Calculated properties

According to CAM-B3LYP, MoWO6 (P1) (remark: doubtful: it includes the strain energy of another functional's geometry) has an alloy formation enthalpy from the Cc parent compounds MoO3 and WO3 of 9.043 meV per atom.